Calculations on Sb on B's site in BN in F-43m (neutral, 1e20 defects/cm³) with PBEsol (partly with r²SCAN force constants) + T-matrix and Boltzmann transport (remark: the same calculation in r2SCAN missed its lab check; from a small supercell, whose images affect the defect strongly) yield a lattice thermal conductivity at 300 K (with only the defect's mass change) of 335 W/(m K) and a lattice thermal conductivity at 300 K (with only the defect's force-constant change) of 343 W/(m K).
Calculations on SiMe3Cl adsorbed on Si(100)-(2×1), with one Cl on each dimer atom (coverage 0.85 per nm², intact) with rev-vdW-DF2//r²SCAN+rVV10 (remark: not checked against measurements) yield an adsorption energy (negative if bound) of -0.28 eV.
With DFT (LDA), we obtain for AlN (wurtzite), Mg content 4.17% and Ge content 4.17% of cation sites (0 GPa, Al44Mg2Ge2N48 quasirandom supercell, single configuration) (remark: the same calculation in r2SCAN+rVV10 missed its lab check) an electromechanical coupling kt² of 7.8 %.
With rev-vdW-DF2, we obtain for the reaction Al(acac)(CH3)2* → Al(acac)(CH3)* + CH3* on Al/Rh-terminated RhAl(110) (acac: acetylacetonate) (remark: this method missed its lab check; the saddle has no imaginary mode on a rigid slab; an earlier saddle may be higher) an activation barrier from the adsorbed reactant of 0.15 eV and an energy of the transition state relative to the gas-phase reactant of -1.38 eV.